| compound | symmetry | system | method | E_vac − E_VBM [eV] |
|---|---|---|---|---|
| BeZn2STe2 | No. 186 | (10-10) surface, 10.4 Å film | r2SCAN+rVV10+SOC | 5.21 |